{"compound": "3C-SiC", "space_group": "F4̄3m", "method": "diffusion Monte Carlo on cohesion (with LDA's fixed nodes)", "DMC cohesive energy [eV per atom]": 6.49, "lab value": "cohesive energy 6.34 eV per atom (β (cubic))"}
{"compound": "SrMn₂Ge", "space_group": "Cmcm", "method": "r²SCAN", "theoretical density [g/cm3]": 4.87, "decomposition energy ΔE_d (compound minus competing phases) [meV atom⁻¹]": 181, "energy of cohesion [eV per atom]": 3.28, "DOS(E_F) [per eV per atom]": 0.31}
{"compound": "Pt2MnAl", "space_group": "I4/mmm", "method": "r²SCAN", "remark": "the magnetic order is undecided", "total magnetic moment per atom [Bohr magnetons per atom]": 0.0}
{"compound": "Cu₃ScO₃", "space_group": "P2/c", "system": "no spin", "method": "r²SCAN", "cell volume per atom [Å³ per atom]": 12}
{"compound": "SrScF₅", "space_group": "C2/c", "method": "r²SCAN", "theoretical density [g/cm3]": 4.41, "energy of cohesion [eV per atom]": 5.72}
{"compound": "KMgSb", "space_group": "P4/nmm", "system": "light: 520, lifetime: 1, gap: HSE06, bands: semilocal", "method": "a photovoltaic cell's simulation (drift-diffusion, with HSE06's gap and AMSET on r²SCAN's bands)", "power conversion efficiency under 520 nm laser illumination [%]": 39.8, "open-circuit voltage under 520 nm laser illumination [V]": 1.23, "short-circuit responsivity under a 520 nm laser [mA/W]": 391, "fill factor (FF) under a 520 nm laser [%]": 83}
{"compound": "Zr₅FeAu₂", "space_group": "Fmmm", "method": "r²SCAN", "calculated bandgap [eV]": 0.0}
{"compound": "MnF", "space_group": "P-4m2", "method": "r²SCAN+U+rVV10", "theoretical density [g/cm3]": 3.83, "decomposition energy ΔE_d (compound minus competing phases) [meV atom⁻¹]": 703, "DOS(E_F) [per eV per atom]": 0.21}
{"compound": "BaCo₂SnN₂", "space_group": "Cmmm", "method": "r²SCAN", "largest local moment [μB]": 1.81, "magnetic polarization J [T]": 0.00, "abs((N_↑ − N_↓)/(N_↑ + N_↓)) at E_F [%]": 0.00, "energy by which FM order is favored over the best competing order [meV per magnetic atom]": -208}
{"compound": "AlVO₃", "space_group": "P1̄", "method": "r²SCAN+U", "heat of formation [eV per atom]": -2.9}
{"compound": "Sr₂ZnI₆", "space_group": "P1̄", "method": "r²SCAN", "total magnetic moment per atom [Bohr magnetons per atom]": 0.0}
{"compound": "ZnInPTe", "space_group": "P3m1", "method": "HSE", "calculated bandgap [eV]": 1.3}
{"compound": "Pt13Cu19", "space_group": "Fm-3m", "method": "r²SCAN", "bulk modulus B_0 [GPa]": 206}
{"compound": "rutile-type ZrO₂", "method": "HSE", "calculated bandgap [eV]": 5.2, "lab value": "ZrO2 (phase not stated): band gap 5.8 eV (indirect)"}
{"compound": "Ac2W2O7", "space_group": "I41/a", "method": "r²SCAN+U", "theoretical density [g/cm3]": 9.73, "decomposition energy ΔE_d (compound minus competing phases) [meV atom⁻¹]": 139}
{"compound": "Ba₅NiO₂", "space_group": "I4/mmm", "method": "r²SCAN", "heat of formation [eV per atom]": -1.3}